At the harmonic transition-state theory on optB88-vdW//rev-vdW-DF2 level, Mo((CH$_{3}$)$_{3}$CN)2Cl$_{2}$* → Mo((CH$_{3}$)$_{3}$CN)Cl$_{2}$* + (CH$_{3}$)$_{3}$CN* on Mo(110) with 14.3 Zn nm⁻² preadsorbed (surface cell area 1.75 nm²) (remark: the same calculation in rev-vdW-DF2 missed its lab check on clean surfaces' barriers; an adsorbed state may be short-lived; the barrier may be far too high, as the top wasn't joined to the reactant; no saddle, as the path falls straight to the products; may be too fast, as any rise to the separated fragments isn't counted) shows a log10 of the forward rate constant in s⁻¹ (200 °C) of 0.6, a log10 of the forward rate constant in s⁻¹ (300 °C) of 2.6 and a log10 of the forward rate constant in s⁻¹ (400 °C) of 4.0.

At the PBEsol on r²SCAN geometries level, Os on Ti's site at the I2 stacking fault on (0001) in hexagonal titanium in P6$_{3}$/mmc, #194 (remark: not checked against measurements; a lower structure may be missing) shows a segregation energy (on the site nearest the fault plane, negative if bound) of -0.048 eV and a segregation energy (on the lowest site near the fault, negative if bound) of -0.203 eV.

According to PBEsol on HSE06 geometries, the fluorine-vacancy pair (F$_{O}$–V$_{O}$) in θ-aluminum(III) oxide in C2/m, #12 (charge 0, spin 1/2, on the O site with 3 Al at a mean 1.83 Å and the O site with 3 Al at a mean 1.79 Å, about C1 symmetry, nucleus: F with 3 Al at 1.92 to 2.14 Å, part of the defect, 2.14 Å from the atom with the most spin) (remark: in a test radical the isotropic part was over 25% off the all-electron value) has an isotropic ¹⁹F hyperfine coupling a of 318 MHz and an axial ¹⁹F hyperfine coupling b (A∥ = a + 2b) of 21.4 MHz.

At the ωB97M-V/C-PCM//B3LYP-D4 with no outer waters level, the aqueous equilibrium [Ga(C6H4O2)2(H2O)]⁻ + C6H4O2²⁻ ⇌ [Ga(C6H4O2)3]³⁻ + H2O (ligand, in any protonation state: catecholate) (remark: the same calculation in ωB97M-V/SMD missed its lab check) shows a log10 of the binding constant at 25 °C of 24.2.

At the r²SCAN+rVV10 level, the reaction AsH2C(CH3)3(g) → AsH2* + C(CH3)3* (dissociative adsorption; AsH2 goes to the In atom and C(CH3)3 to the P atom) at two bonded surface atoms (bare In and bare P) on clean InP(110) (1.47 nm² cell) shows a length of the new As-In bond in the product of 2.64 Å and a length of the new C-P bond in the product of 1.91 Å.

At the r²SCAN+rVV10//rev-vdW-DF2 level, Al(C$_{2}$H$_{5}$)F adsorbed on the Al-terminated Ni$_{2}$Al$_{3}$(10$\bar{1}$1) surface (remark: the same calculation in rev-vdW-DF2 missed its lab check) shows a formation energy (against Al(s), CH4(g), HF(g) and H2(g)) of -1.15 eV.

According to LAK, interstitial H in a stack of amorphous Al$_{2}$O$_{3}$ between TiN(001) electrodes with 5.2 extra O per nm² (interface 1, 3.2 Å on the electrode side, density per area 8.6×10¹³ cm⁻²) (remark: one site in one model) has a Bader charge of the H atom of -0.42 e.

According to HSE06, the silicon-titanium pair (Si$_{Zr}$–Ti$_{Zr}$) in monoclinic zirconium(IV) oxide (charge -1, spin 1/2, about C1 symmetry, nucleus: Zr with 7 O at 2.06 to 2.29 Å, 3.34 Å from the atom with the most spin) (remark: not checked against measurements) has a quadrupole coupling eQVzz/h of ⁹¹Zr of -22.1 MHz and a field-gradient asymmetry η of 0.64.

According to r²SCAN + T-matrix and Boltzmann transport, Fe on Zn's site in ZnTe in F-43m (neutral, 4 unpaired electrons, 1e20 defects/cm³) (remark: this method missed its lab check; leaves out scattering by the defect's spin or reorientation) has a mean phonon-defect scattering rate (0.5 THz) of 0.024 ns⁻¹, a mean phonon-defect scattering rate (1 THz) of 0.58 ns⁻¹, a mean phonon-defect scattering rate (1.5 THz) of 4.5 ns⁻¹ and a mean phonon-defect scattering rate (2 THz) of 5.9 ns⁻¹.

According to r²SCAN, an O atom (bonded to 1 In and 2 Ga at 1.84 to 2.19 Å) in amorphous In-Ga-Zn oxide (In:Ga:Zn = 1:4:1) (defect-free, quenched sample 8) (remark: such values missed their lab check; a learned potential made the glass) has a quadrupole coupling C_Q of ¹⁷O of 5.21 MHz and a field-gradient asymmetry η of 0.58.

At the HSE06 level, O on C's site next to Ti on Si's site in 4H-SiC in P63mc (4H polytype, charge -1, spin 1/2, on the hexagonal site of C and the quasi-cubic site of Si, about Cs symmetry) shows a net spin on all the C atoms of 0.08 electrons, a net spin on all the O atoms of 0.00 electrons, a net spin on all the Si atoms of 0.07 electrons and a net spin on all the Ti atoms of 0.84 electrons.

According to PBEsol, the step along [001] on the (110) surface of Rh in Fm-3m (unreconstructed, one layer high, from the vicinal (210) surface with terraces 4.0 Å wide) (remark: the same calculation in r2SCAN+rVV10 missed its lab check) has a step formation energy per period of 309 meV and a step formation energy per length of 81.8 meV/Å.

According to HSE06 on r²SCAN geometries, an O atom (bonded to 3 In; 3.77 Å from the defect) at an O vacancy holding one H (charge +1; as H on metal; the missing O was bonded to 3 In and 1 Ga; nearest metals In at 2.1 Å, In at 2.1 Å, Ga at 2.4 Å, In at 2.6 Å and In at 3.6 Å) in a-In-Ga-O (cation ratio In:Ga = 3:1) (remark: such values missed their lab check; a learned potential made the glass) has a quadrupole coupling C_Q of ¹⁷O of 4.70 MHz.

At the RPBE//rev-vdW-DF2 level, NO on a C54 TiSi$_{2}$(131) surface terminated by both Si and Ti atoms (indexed with a < b < c) (remark: the same calculation in rev-vdW-DF2 missed its lab check) shows an adsorption energy (negative if bound) of -2.93 eV and a formation energy (against NH3(g), H2O(g) and H2(g)) of 1.16 eV.

According to r²SCAN, Hf substituting for Si near the interface between HfO$_{2}$ and Si(001) (1.3 Å into the Si from interface 2, the lower (001) face of Si against HfO2, at a site bonded to 4 Si) (remark: one site in one model; one charge is only metastable; includes a wider rearrangement of the stack) has a transition level above valence band of Si (0/-1) of 0.86 eV, a transition level above valence band of Si (0/-2) of 0.85 eV and a transition level above valence band of Si (-1/-2) of 0.84 eV.

At the HSE06 on r²SCAN geometries level, an O atom (bonded to 2 Ga and 1 Zn; 2.67 Å from the defect) at interstitial H (charge -1; as a hydroxyl; nearest metals Zn at 2.4 Å, Zn at 2.4 Å, Zn at 2.7 Å, Zn at 2.9 Å and Ga at 3.3 Å) in a-Ga-Zn-O (cation ratio Ga:Zn = 1:2) (remark: such values missed their lab check; a learned potential made the glass; metals trap two of the electrons, and in HSE06 such forms are almost never as stable as charge +1; includes a lasting rearrangement of the glass) shows a quadrupole coupling C_Q of ¹⁷O of 5.84 MHz.